First-principles data

When HfSnTe2 [P4mm] is calculated with r²SCAN (remark: doubtful: it includes the strain energy of another functional's geometry), the formation energy referenced to the P4/nmm phases of HfTe and SnTe is 235.3 meV/atom.